Q: What does r2SCAN give for a Mo-for-Hf substitution in baddeleyite-type hafnium oxide (spin-polarized, total moment 2 μB at charge state -2 and 1 μB at charge state -3) (remark: one charge is never the lowest (negative U); one charge would lose its carrier to a band; such energies were too low in their lab check)?
A: The vertical excitation energy from the defect level to the CBM, initial charge state -3 is 1.08 eV.

Q: What does r2SCAN give for interstitial Ag in α-quartz SiO2 [P3221] (net spin 0 μB at charge +1 and 1 μB at charge 0) (remark: one charge is never the lowest (negative U); such energies were too low in their lab check)?
A: The vertical excitation energy from the defect level to the CBM, initial charge state 0 is 3.69 eV and the vertical luminescence energy for valence-band hole capture, initial defect charge 0 is 2.91 eV.

Task: estimate the HSE06 result for a P-for-Si substitution in beta-silicon nitride (total spin moment of 1 μB in the 0 charge state and 0 μB in the -1 charge state, with a metastable structure in the 0 charge state) (remark: one charge is never the lowest (negative U); it has rearranged away from the named sites; such energies were too low in their lab check).
Answer: vertical excitation energy from the defect level to the CBM, initial charge state -1 4.80 eV and vertical luminescence energy for valence-band hole capture, initial defect charge -1 0.96 eV